First-principles data

Lu2TiO5 (space group C2/c)
functional: r2SCAN
number of 5d electrons per lutetium atom in filled states: 1.2
centre of gravity of the occupied Lu 5d states with respect to the top of the valence band: -2.66 eV
number of 4f electrons per lutetium atom in filled states: 14
centre of gravity of the occupied Lu 4f states with respect to the top of the valence band: -1.62 eV
number of 3d electrons per titanium atom in filled states: 1.9
centre of gravity of the occupied Ti 3d states with respect to the top of the valence band: -3.10 eV

CaCu2Ge2 (space group I4/mmm)
functional: r2SCAN
number of 3d electrons per copper atom in filled states: 9.7
occupied Cu 3d band center relative to the Fermi level: -3.35 eV
number of 4s electrons per germanium atom in filled states: 1.5
occupied Ge 4s band center relative to the Fermi level: -8.88 eV
number of 4p electrons per germanium atom in filled states: 3.5
occupied Ge 4p band center relative to the Fermi level: -3.06 eV

Rb2ThTe3 (space group C2/m)
functional: r2SCAN+rVV10
number of 4p electrons per rubidium atom in filled states: 6.0
centre of gravity of the occupied Rb 4p states with respect to the top of the valence band: -10.48 eV
number of 6d electrons per thorium atom in filled states: 2.3
number of 5f electrons per thorium atom in filled states: 0.6
centre of gravity of the occupied Th 5f states with respect to the top of the valence band: -0.45 eV
number of 5s electrons per tellurium atom in filled states: 1.7

CoInTaS3 (space group P21/m)
functional: r2SCAN
number of 3d electrons per cobalt atom in filled states: 7.8
occupied Co 3d band center relative to the Fermi level: -2.52 eV
number of 5s electrons per indium atom in filled states: 1.7
occupied In 5s band center relative to the Fermi level: -4.11 eV
number of 5p electrons per indium atom in filled states: 1.0
number of 5d electrons per tantalum atom in filled states: 3.8

AlIr₂Mg (space group P4/mmm, tetragonal)
functional: r2SCAN
number of 5d electrons per iridium atom in filled states: 8.4
occupied Ir 5d band center relative to the Fermi level: -2.52 eV
number of 3p electrons per aluminum atom in filled states: 2.4
occupied Al 3p band center relative to the Fermi level: -4.07 eV

Ga₈Cu₃Y₃ (space group C2/m, monoclinic)
functional: r2SCAN
number of 4d electrons per yttrium atom in filled states: 2.2
occupied Y 4d band center relative to the Fermi level: -2.60 eV
number of 3d electrons per copper atom in filled states: 9.7
occupied Cu 3d band center relative to the Fermi level: -3.46 eV
number of 4s electrons per gallium atom in filled states: 1.1
occupied Ga 4s band center relative to the Fermi level: -6.75 eV

Nb₃TeBr₃Cl₄ (space group P3m1, trigonal)
functional: r2SCAN+rVV10
number of 4p electrons per bromine atom in filled states: 5.3
centre of gravity of the occupied Br 4p states with respect to the top of the valence band: -3.26 eV
number of 3p electrons per chlorine atom in filled states: 5.3
centre of gravity of the occupied Cl 3p states with respect to the top of the valence band: -4.55 eV

PtDyAs (space group P6₃/mmc, hexagonal)
functional: r2SCAN
number of 5d electrons per dysprosium atom in filled states: 2.1
occupied Dy 5d band center relative to the Fermi level: -3.29 eV
number of 5d electrons per platinum atom in filled states: 8.9
occupied Pt 5d band center relative to the Fermi level: -3.76 eV
number of 4s electrons per arsenic atom in filled states: 1.5
occupied As 4s band center relative to the Fermi level: -12.02 eV

InMnPt₂ (space group I4/mmm, tetragonal)
functional: r2SCAN
number of 5d electrons per platinum atom in filled states: 9.1
occupied Pt 5d band center relative to the Fermi level: -3.71 eV
number of 3d electrons per manganese atom in filled states: 5.5
occupied Mn 3d band center relative to the Fermi level: -3.29 eV
number of 5s electrons per indium atom in filled states: 1.2
occupied In 5s band center relative to the Fermi level: -7.02 eV

In₃ScLa₄ (space group I4/mmm, tetragonal)
functional: r2SCAN
number of 5s electrons per indium atom in filled states: 1.2
occupied In 5s band center relative to the Fermi level: -5.29 eV
number of 5p electrons per indium atom in filled states: 2.1
occupied In 5p band center relative to the Fermi level: -1.44 eV

AgCuCa₂ (space group Amm2, orthorhombic)
functional: r2SCAN
number of 3d electrons per copper atom in filled states: 9.9
occupied Cu 3d band center relative to the Fermi level: -2.83 eV
number of 4d electrons per silver atom in filled states: 9.9
occupied Ag 4d band center relative to the Fermi level: -5.35 eV

Ca3Pt2P3 (space group Cmcm)
functional: r2SCAN
number of 5d electrons per platinum atom in filled states: 9.2
occupied Pt 5d band center relative to the Fermi level: -3.73 eV
number of 3p electrons per phosphorus atom in filled states: 4.2
occupied P 3p band center relative to the Fermi level: -3.63 eV